DFT results

Calculations on Rb3KZn2Sn2 (Pm) with DFT-PBEsol yield a calculated electronic band gap of 0.39 eV.
Calculations on the (10-10) surface of NiPo (P63/mmc) (14.4 Å film) with HSE12s yield a calculated electronic band gap of 0.00 eV.
Calculations on the (10-10) surface of HCoO2 (R-3m) (5.8 Å film) with hybrid DFT (HSE06) yield a calculated electronic band gap of 0.00 eV.
With DFT (r2SCAN), we obtain for the Pt₃Ag₅ (110) surface (No. 123) (7.9 Å thick film) a calculated electronic band gap of 0.00 eV.